Calculated properties

crystal & symmetry & system & theory & ¹³C hyperfine A-tensor eigenvalue closest to zero [MHz] & A(¹³C) principal value (second largest in magnitude) [MHz] & largest-magnitude principal value of the ¹³C hyperfine tensor [MHz] & core polarisation term of the ¹³C isotropic HFCC [MHz] \\
\hline
3C-SiC & - & Ag$_{\mathrm{Si}}$ defect, 3C polytype, charge 0, spin 3/2, about Td symmetry, nucleus: C with 4 Si at 1.88 to 1.89 Å, 4.78 Å from the atom with the most spin, mean of 12 alike & HSE & 3.50 & 3.52 & 7.72 & -1.39 \\
diamond (C) & - & (B$_{\mathrm{C}}$–N$_{\mathrm{C}}$) defect complex, charge -1, spin 1/2, about Cs symmetry, nucleus: C with 4 C at 1.48 to 1.55 Å, 1.48 Å from the atom with the most spin & HSE & -19.7 & -21.7 & -22.7 & 3.15 \\
monoclinic ZrO2 & P21/c & C on O's site next to Sc on Zr's site, charge +1, spin 1, on the O site with 3 Zr at a mean 2.09 Å, about C1 symmetry, nucleus: C with 1 O at 1.31 Å, 1 Sc at 2.37 Å and 3 Zr at 2.37 to 2.83 Å, part of the defect and with the most spin & HSE & -6.52 & 80.5 & 90.1 & -66.3 \\